First-principles data

## CsCl-type RuAl
r2SCAN results
Ru 4d partial density of states at the Fermi level per eV per Ru atom: 1.32
Al 3p partial density of states at the Fermi level per eV per Al atom: 0.16

## Ba4Hg3Tl (I4/mmm)
r2SCAN results
absorptive part ε2 of the interband dielectric function averaged from 800 to 2500 nm: 28

## LaNiAsN (P4/nmm)
r2SCAN results
atomic volume: 15.9 Å³/atom

## Ir2Cu2Zn3 (P-1)
r2SCAN results
EFG tensor eigenvalue Vzz for Cu: 1.49 ×10²¹ V/m²
electric field gradient asymmetry η at the copper nucleus: 0.50
modulus of the copper nuclear quadrupole coupling e²Qq/h: 7.92 MHz
highest nuclear quadrupole resonance frequency of copper: 4.12 MHz